DFT results

The Zn_{In} defect in diindium trisulfide (I4_1/amd, tetragonal) was studied in the study of a defect (r2SCAN, against HSE06's band edges), where its formation energy of the defect with the Fermi level at mid-gap, under growth conditions that favour it equals 1.31 eV. Interstitial Na in In2SbAs (P-4m2) was studied in the study of a defect (r2SCAN+rVV10, against HSE06's band edges), where its formation energy of the defect with the Fermi level at mid-gap, under growth conditions that favour it equals -0.05 eV and its energy to form the interstitial from its elemental reservoir at a mid-gap Fermi level equals -0.80 eV. The Zn_{i} defect in MoBi6O12 (R-3, rhombohedral) was studied in the study of a defect (r2SCAN, against HSE06's band edges, with one trapped carrier's self-interaction removed), where its formation energy of the defect with the Fermi level at mid-gap, under growth conditions that favour it equals -0.10 eV and its energy to form the interstitial from its elemental reservoir at a mid-gap Fermi level equals -1.23 eV. Within the study of a defect (r2SCAN, against HSE06's band edges), the Cl_{i} defect in TaSnO3 (C2, monoclinic) is found to have a formation energy of the defect with the Fermi level at mid-gap, under growth conditions that favour it of -0.49 eV and an energy to form the interstitial from its elemental reservoir at a mid-gap Fermi level of -2.20 eV. Within the study of a defect (r2SCAN, against HSE06's band edges), the Cl_{i} defect in ilmenite-type zinc metagermanate is found to have a formation energy of the defect with the Fermi level at mid-gap, under growth conditions that favour it of 6.04 eV and an energy to form the interstitial from its elemental reservoir at a mid-gap Fermi level of 4.84 eV. The Pb_{Bi} defect in WBi14O24 (P1, triclinic) was studied in the study of a defect (r2SCAN, against HSE06's band edges, with one trapped carrier's self-interaction removed), where its formation energy of the defect with the Fermi level at mid-gap, under growth conditions that favour it equals 0.34 eV. Within the study of a defect (r2SCAN, against HSE06's band edges), the Ni_{Zr} defect in monoclinic zirconium(IV) oxide (P2_1/c, monoclinic) is found to have a formation energy of the defect with the Fermi level at mid-gap, under growth conditions that favour it of 1.10 eV. The Se_{i} defect in beta-triboron silicide was studied in the study of a defect (r2SCAN, against HSE06's band edges), where its formation energy of the defect with the Fermi level at mid-gap, under growth conditions that favour it equals 3.58 eV and its energy to form the interstitial from its elemental reservoir at a mid-gap Fermi level equals 2.86 eV. The Bi_{Ti} defect in Ti2CaO5 (Pmmn, orthorhombic) was studied in the study of a defect (r2SCAN, against HSE06's band edges), where its formation energy of the defect with the Fermi level at mid-gap, under growth conditions that favour it equals 2.22 eV and its formation energy of the defect on its preferred site (Fermi level at midgap, most favourable chemical potentials) equals 2.22 eV. B on N's site in Mg8ZnN6 (P63/mcm) was studied in the study of a defect (r2SCAN, against HSE06's band edges, with one trapped carrier's self-interaction removed), where its formation energy of the defect with the Fermi level at mid-gap, under growth conditions that favour it equals 5.34 eV. Within the study of a defect (r2SCAN+rVV10, against HSE06's band edges, with one trapped carrier's self-interaction removed), the K_{Cd} defect in Zn2CdSe3 (Cc, monoclinic) is found to have a formation energy of the defect with the Fermi level at mid-gap, under growth conditions that favour it of 1.68 eV and a formation energy of the defect on its preferred site (Fermi level at midgap, most favourable chemical potentials) of 1.68 eV. Within the study of a defect (r2SCAN+rVV10, against HSE06's band edges), the Ni_{i} defect in SnHgAg2S4 (Pmn2_1, orthorhombic) is found to have a formation energy of the defect with the Fermi level at mid-gap, under growth conditions that favour it of 1.69 eV and an energy to form the interstitial from its elemental reservoir at a mid-gap Fermi level of 0.71 eV.